Simulation summary

Crystal, Space group, System, Theory, Calculated band gap [eV]
Ge1 Si2, P-3m1, -, HSE06@PBE, 1.11
ordered SrZr0.5Ti0.5O3, P4mm, -, PBE0, 4.85
ordered In0.5Al0.5Sb, P-4m2, -0.75% biaxial strain parallel to (001), HSE06@PBE, 0.90
ordered ScAl0.5Ga0.5O3, R3, +3.6% biaxial strain parallel to (0001), PBE, 3.73